First-principles data

Si3Ge (P-4m2) with As on 6.25% of the Ge sites (7.5×10²⁰ cm⁻³), ordered alloy, periodic array of neutral dopants, at the undoped r2SCAN lattice, no spin-orbit coupling | TASK on r2SCAN geometries (remark: the same calculation in HSE06 missed its lab check) | calculated change in the band gap on doping (between the host-like band edges) -0.077 eV